Computed values

DFT (r2SCAN) predicts that Sn5SrZn in Cmc21 has a density of 5.82 g/cm³, an energy above competing phases of 55 meV/atom, a cohesive energy of 3.01 eV/atom and a states at Fermi level of 0.04 per eV per atom.
r2SCAN+rVV10 gives GeS5Sc2 in P-1 a density of 3.13 g/cm³, an energy above competing phases of 58 meV/atom and a cohesive energy of 4.96 eV/atom.